DD-PBE0 on HSE06 geometries predicts that the (V_P–Hᵢ) defect complex in zinc-blende InP (charge +1, spin 1/2, about Cs symmetry, nucleus: P with 4 In at 2.56 Å, 6.54 Å from the atom with the most spin) (remark: this charge is never the stable one; the isotropic part lacks core polarization) has an isotropic ³¹P hyperfine coupling a of 30.0 MHz and an axial ³¹P hyperfine coupling b (A∥ = a + 2b) of 4.41 MHz. DD-PBE0 on HSE06 geometries predicts that the (O_P–Hᵢ) defect complex in zinc-blende GaP (charge +1, spin 1/2, about Cs symmetry, nucleus: P with 4 Ga at 2.35 to 2.36 Å, 5.82 Å from the atom with the most spin, mean of 2 alike) (remark: this charge is never the stable one; the isotropic part lacks core polarization) has an isotropic ³¹P hyperfine coupling a of 35.8 MHz and an axial ³¹P hyperfine coupling b (A∥ = a + 2b) of 5.78 MHz. DD-PBE0 on HSE06 geometries predicts that the (P_Si–P_Si) defect complex in zircon (ZrSiO₄) (charge +1, spin 1/2, about Cs symmetry, nucleus: P with 4 O at 1.52 to 1.55 Å, part of the defect, 3.7 Å from the atom with the most spin) (remark: this charge is never the stable one; the isotropic part lacks core polarization) has an isotropic ³¹P hyperfine coupling a of 1.37 MHz and an axial ³¹P hyperfine coupling b (A∥ = a + 2b) of 2.53 MHz. DD-PBE0 on HSE06 geometries gives the (Al_Si–P_Si) defect complex in sinoite (Si₂N₂O) (charge -1, spin 1/2, about C1 symmetry, nucleus: P with 1 O at 1.61 Å and 3 N at 1.71 to 1.89 Å, part of the defect and with the most spin) (remark: this charge is never the stable one; the isotropic part lacks core polarization) an isotropic ³¹P hyperfine coupling a of 2853 MHz and an axial ³¹P hyperfine coupling b (A∥ = a + 2b) of 122 MHz.